Calculated properties

PBEsol on r2SCAN geometries predicts that W interstitial in hydrogenated amorphous silicon (a-Si:H, 10 at.% H) (averaged over the lowest-energy site in each cell) (remark: not checked against measurements; a learned potential made the glass; charge or spin leaves the guest in some cells; an electronic state is unsure; inside a band) has a (2+/+) level relative to the valence band maximum of -0.01 eV.
r2SCAN+rVV10 predicts that the reaction O-H* + BCl3 + pyridine → O-BCl2* + pyridine·HCl (first ligand exchange) on SiO₂(101) (α-cristobalite, 4.9 single silanols/nm²) (1.63 nm² supercell) (remark: this method missed its lab check on barriers; a higher saddle may lie on the way; the saddle covers only a later part of the step) has an energy barrier from the path's initial state of 0.12 eV, a relative energy of the TS (separated reactants = 0) of -2.57 eV and an effective barrier with desorption included (largest climb from any state to a later one along the reaction path) of 1.53 eV.
r2SCAN+rVV10 predicts that a bilayer of GaSe-type Ga2SSe (Se-Ga-Ga-S from the bottom) on GaSe sliding from AbbA BccB to AbbA CaaC stacking (stacking written from the bottom layer up, anion sites capitalized, lattice mismatch fully accommodated by strain) (remark: not checked against measurements) has a lattice constant of 3.706 Å, a GaSe layer biaxial strain of -1.19 %, a biaxial strain of the GaSe-type Ga2SSe (Se-Ga-Ga-S from the bottom) layer of 1.15 %, a magnitude of the electrostatic potential step across a lone GaSe-type Ga2SSe layer on this lattice of 0.219 V, a change in the potential step ΔV = V(vacuum above) − V(vacuum below) of 35.6 mV and a 2D switchable OOP polarization (half the absolute change in dipole moment per area) of 0.157 pC/m.
r2SCAN ΔSCF on HSE06 geometries predicts that an O atom (bonded to 4 Hf at 2.08 to 2.42 Å; 2.1 Å from the defect's centre; 5.3 Å into the monoclinic HfO2 from the interface) at an O vacancy (charge +2; 5.9 Å into the monoclinic HfO2 from the interface) in a stack of (001)-oriented monoclinic HfO₂ on amorphous SiO₂ (remark: atoms' shifts narrowly missed their lab check; one small model of the interface) has an O 1s CLS vs. the average BE in the defect-free m-HfO₂ interior of 1.20 eV.
r2SCAN-D4/SMD//B3LYP-D4 gives the breaking of the Ta-O bond in a cluster model of Ta₂O₅, TaO(OH)₂-OTaO(OH)₂, by aqueous H₂O₂ along a pathway that preserves the latter's O-O bond (3 additional explicit waters, etchant concentration 1 mol/L, via initial coordination of the entering group to the metal) (remark: this method missed its lab check; the metal has fewer neighbors than in many solids, so may react far more easily than its film; the metal may hold too few waters; ωB97M-V's barriers on metals are below measured ones; forms with a further bridge, which can be much lower, were left out) a maximum Gibbs energy rise from the reactants or any on- or off-path minimum to a later transition state at 25 °C of 70.1 kJ/mol and a log10 of the Eyring rate constant per bond (s⁻¹) at 25 °C and 1 M etchant of 0.5.
HSE06 on r2SCAN+rVV10 geometries predicts that vacancy-compensated Si-doped ZnO in the layered hexagonal phase, kept flat, with 2.08% Si and 2.08% vacancies per cation site (zero external stress, random alloy modelled by one Zn₄₆SiO₄₈ SQS) (remark: not checked against measurements) has a relative energy (wurtzite phase = 0) of 122.1 meV per formula unit.
HSE06 on r2SCAN geometries gives an In atom (bonded to 5 O; 2.73 Å from the defect) at an O vacancy (charge +2; the missing O was bonded to 3 In and 1 Zn; nearest metals In at 2.3 Å, Zn at 2.4 Å, In at 2.7 Å, In at 2.8 Å and In at 3.0 Å) in a-In-Zn-O (cation ratio In:Zn = 2:1) (remark: such values missed their lab check, which had only other elements; a learned potential made the glass; includes a lasting rearrangement of the glass) a QCC C_Q for In-115 of -322 MHz.
optB88-vdW//rev-vdW-DF2 predicts that the reaction Ru(CH3)Cp(CO)2* → RuCp(CO)2* + CH3* on Ru(0001) precovered with 7.5 CO per nm² (surface cell area 1.59 nm²) (remark: the same calculation in rev-vdW-DF2 missed its lab check on clean surfaces' barriers) has an Ea from the adsorbed reactant of 0.48 eV, a transition-state energy referenced to the vapour-phase reactant of -1.74 eV and a TS energy shift, covered minus clean surface, gas-referenced of 0.46 eV.